## Ga37As34(2-1-11) (P3, No. 143)
r2SCAN+rVV10 results
surface energy per unit area: 0.97 J m⁻²